Calculated properties

Ca2InNbO6 (space group P21/c) by r2SCAN => elastic tensor component C11 256 GPa, elastic tensor component C12 120 GPa, elastic tensor component C13 99.0 GPa, elastic tensor component C22 293 GPa, elastic tensor component C23 103 GPa, elastic tensor component C33 270 GPa
TbLaTl₂Se₄ (space group P2/m) by r2SCAN+rVV10 => electron effective mass in a direction tilted 2 degrees from the a axis 0.48 m_e, electron mass parallel to the b-axis 0.88 m_e, electron effective mass at 2° from c* 3.9 m_e
Al₆Ga₁₂Mo (space group R3̄) by r2SCAN => worst-axis resistivity scaling figure of merit ρ0 × λ 17.3 ×10⁻¹⁶ Ω m²
Sn₃NiMg (space group C2/m) by r2SCAN => worst-axis resistivity scaling figure of merit ρ0 × λ 34.4 ×10⁻¹⁶ Ω m²
NbGaMg₂N₄ (space group Pmn2₁) by r2SCAN => electron effective mass mn* (density of states) 1.9 m_e, 300 K effective density of conduction-band states NC 6.8e+19 cm⁻³, gap to the next-higher conduction band 0.42 eV, effective mass (holes) 2.2 m_e, density-of-states mass md* for holes 3.3 m_e, NV (300 K) 1.5e+20 cm⁻³
Au₃Cu (space group I4/mmm) by r2SCAN => average Bader charge of Cu 0.43 e, average Bader charge of Au -0.14 e
SnRbCsSe₃ (space group C2/m) by r2SCAN+rVV10 => average QTAIM atomic volume of Cs 41.0 Å³, average QTAIM atomic volume of Rb 29.8 Å³, average QTAIM atomic volume of Sn 21.5 Å³, average QTAIM atomic volume of Se 44.1 Å³
InRh₆Sc₅ (space group Immm) by r2SCAN => ε″ (interband, 0.5 eV) 101, ε″ (interband, 0.75 eV) 58, ε″ (interband, 1 eV) 47, ε″ (interband, 1.25 eV) 31, ε″ (interband, 1.5 eV) 20, ε″ (interband, 2 eV) 11
CrAg₃F₇ (space group Cm) by r2SCAN+U => Ag 4d orbital occupancy per atom 9.7, occupied Ag 4d band centre relative to EF -1.73 eV, Cr 3d orbital occupancy per atom 3.8, occupied Cr 3d band centre relative to EF -2.60 eV, F 2p orbital occupancy per atom 5.6, occupied F 2p band centre relative to EF -4.24 eV
Pr₂O₂Te (space group I4/mmm) by r2SCAN => Te 5p orbital occupancy per atom 4.8, VBM-referenced center of mass of the occupied Te 5p partial DOS -1.55 eV
VCdRbBr₆ (space group C2) by r2SCAN+U+rVV10 shifted to the HSE06 gap => refractive index at 589 nm at 16° to the c axis 1.86, n (λ = 589 nm, E at 10° to b) 1.91, refractive index n at 19° from [100] (λ = 589 nm) 1.91
CsPbF3 (space group R3c) by r2SCAN => electron eff. mass (ab plane) 1.1 m_e, electron effective mass along the c axis 0.76 m_e
Co₂YAs₂ (space group P4/nmm) by r2SCAN => 450 nm reflectance 39 %, 550 nm reflectance 47 %, 633 nm reflectance 47 %, 650 nm reflectance 47 %
SrPH (space group R3m) by r2SCAN shifted to the HSE06 gap => zero-frequency electronic refractive index 2.38, electronic contribution to the dielectric constant 5.65, RI at 589 nm 2.64, long-wavelength birefringence 0.074, optical anisotropy Δn (589 nm) 0.151, threshold energy for direct absorption of 1 per micrometer 2.54 eV
La3GeSi (space group Pmmn) by r2SCAN => nearest-neighbour Ge–Si distance 2.55 Å, nearest-neighbour La–Si distance 3.09 Å
Ca2AuZn (space group P21/m) by r2SCAN => ε″ (interband, 0.5 eV) 67, ε″ (interband, 0.75 eV) 40, ε″ (interband, 1 eV) 23, ε″ (interband, 1.25 eV) 17, ε″ (interband, 1.5 eV) 14, ε″ (interband, 2 eV) 6.5